With DFT (PBE), we obtain for PdPtFe₂ (space group P4/mmm) a net moment of 1.64 μB per atom.
With MACE-MPA-0+D3(BJ) (machine-learned potential), we obtain for TaBiYKO₆ (space group P4mm) an energy of formation of -2.58 eV per atom.